Computed values

* Hf₄N₃ in R3̄m, #166, -1.5% biaxial strain parallel to (0001): TM computed Eg 0.00 eV
* LiNaPb₂Cl₆ in R3, #146, ordering with R3 symmetry, 12% of pairs unlike: PBE0 computed Eg 5.07 eV
* Na₂TlPO₄ in I4̄2m, #121: HSE06 hybrid DFT computed Eg 4.77 eV
* Ni₂InSn₃ in P4̄m2, #115: DFT (PBEsol) computed Eg 0.00 eV